First-principles data

At the r²SCAN+rVV10//rev-vdW-DF2 level, CH₃C(CH₃)NH* dissociation to CH₃C(CH₃)N* + H* at the (110) surface of molybdenum (remark: the same calculation in rev-vdW-DF2 missed its lab check) shows an activation energy (Ea) relative to the adsorbed reactant state of 0.63 eV and a transition-state energy relative to the gas-phase reactant of -1.66 eV. According to HSE06 (partly with r²SCAN force constants) + T-matrix and Boltzmann transport, As_Zn in wurtzite ZnO [P6₃mc] (defects of charge +3 at 1×10²⁰ cm⁻³, 300 K, single-mode relaxation time approximation, no scattering by free electrons or holes) (remark: the same calculation in r2SCAN missed its lab check on dopants that give free carriers; the defect's scattering is probably a little low) has a phonon frequency at 50% cumulative lattice thermal conductivity of 1.5 THz and a cutoff phonon mean free path for 50% accumulation of κ_lat of 240 nm. At the LDA level, Ce-doped polar orthorhombic HfO₂ (Pca2₁) with Ce on 6.25% of cation sites (fully relaxed, one Hf₃₀Ce₂O₆₄ special quasirandom structure (SQS), single-domain, x_1 along the long axis and x_3 along P, with P referenced to fluorite) (remark: not checked against measurements) shows an elastic stiffness constant C44 of 93 GPa, an elastic stiffness constant C55 of 96 GPa and an elastic stiffness constant C66 of 136 GPa. At the RPBE//r²SCAN+rVV10 level, the etch step (*O)3Si(OH) + H2O(g) → (*O)2Si(OH)2 + *OH (H2O breaking the Si-O back bond, with a neighbouring group of the surface as the proton's relay) on SiO₂(101) surface in the α-cristobalite phase with a silanol number of 4.9 OH/nm² (single silanols) (computational cell spanning 1.63 nm² in the surface plane) (remark: not checked against measurements) shows a binding energy of the reactant to the surface (negative if bound) of -0.40 eV, a product energy minus the sum of the isolated reactant energies of 0.99 eV and a product energy relative to the separated reactants at the best site found of 0.32 eV.